Simulation summary

Calculations on Al4HfTiO10 (Amm2) with DFT (PBEsol) yield a formation enthalpy of -3.19 eV/atom.